Computed values

Formula	Symmetry	Method	Density [g/cm³]	Energy above competing phases [meV/atom]	Cohesive energy [eV/atom]
K3Mg3Mn2Zn7P9	Cm, No. 8	r²SCAN	3.46	4	2.86